Computed values

When Zn3TiGe2O9 (space group P-3) is calculated with r2SCAN+rVV10, the m_e* is 0.86 m₀.
When RhAgSe2 (space group R3m) is calculated with r2SCANh, the E_form is -0.4 eV/atom.
When lithium tantalate (LiTaO3) (space group Pnma) is calculated with HSE, the theoretical bandgap is 4.2 eV. Experimentally, LiTaO3 (R3c) has a band gap of 4.7 eV.
When WV2O8 (space group Cmcm) is calculated with r2SCAN+rVV10, the E_form is -2.3 eV/atom.
When SnSrCs2O4 (space group I-4) is calculated with HSE, the atomic volume is 24 Å³ per atom.
We ran r²SCAN on the (150) surface of AlSi4C4N (space group Cmc21) and found that its γ_surf is 2.5 J/m2.
We ran r²SCAN on a hydrogen interstitial in FeMnGe (space group P-62m) and found that its H binding energy (one added atom) is -0.19 eV, its change in cell volume induced by one extra hydrogen atom is 2.0 Å3 and its change in total magnetization of the cell upon insertion of one H atom is -0.80 Bohr magnetons.
When Be6Zn6CuGeS14 (space group R3) is calculated with r2SCANh, the theoretical band gap in the presence of spin-orbit coupling is 1.61 eV, the theoretical density is 3.51 g/cm³ and the energy above the convex hull of competing phases is 97 meV atom⁻¹.
We ran HSE on GdMgAlO4 (space group Pmc21) and found that its theoretical bandgap is 4.5 eV.
When the (001) facet of SnRu2Zr3LaBaS (space group P4/nmm) is calculated with r²SCAN, the γ_surf is 0.4 J/m2.
When CrBa4GeS8 (space group Pmc21) is calculated with r²SCAN (remark: the magnetic order is undecided), the net magnetic moment μ is 0.1 μB/atom.
We ran r²SCAN on ZnCd4Rh4V (space group Cmmm) and found that its atomic volume is 16 Å³ per atom.